Simulation summary

## monoclinic Sr3GaSb3 (P2_1/c, monoclinic), Cd_Ga center (site 1 of 2), substitution level 1/8
MACE-MPA-0 (machine-learned potential) results
substitution energy: 0.22 eV

## rhombohedral Al6BAs7 (R3m, rhombohedral), Be_B center, substitution level 1/4
HSE results
remark: doubtful: it includes the strain energy of another functional's geometry
substitution energy: -0.99 eV

## TiCu3Al2 (P63/mmc), Si substituting for Al, 1 in 12
HSE results
remark: doubtful: it includes the strain energy of another functional's geometry
substitution energy: 0.18 eV

## 1T-titanium diselenide (P-3m1, trigonal), Fe_Ti center, substitution level 1/9
LDA results
remark: doubtful: it includes the strain energy of another functional's geometry
substitution energy: 2.94 eV